First-principles data

We ran r2SCAN+rVV10 on the reaction Hf-N + H2 → Hf-H + H-N of one molecule with one Hf-N bond in Hf2Si2O5N2 in the amorphous state (product state for one representative 2.46 Å Hf–N bond, attacked Hf initially coordinated by 5 O and 3 N, leaving N by 1 Si and 3 Hf at 94°, 94° and 127° to that bond) (remark: a learned potential made the glass; other bonds change too) and found that its net charge on the attacked Hf by Bader partitioning is 2.49 e, its leaving N Bader charge is -1.80 e, its atoms-in-molecules (AIM) net charge of the molecule's attacking hydrogen is -0.50 e and its Bader charge of the transferred hydrogen is 0.45 e.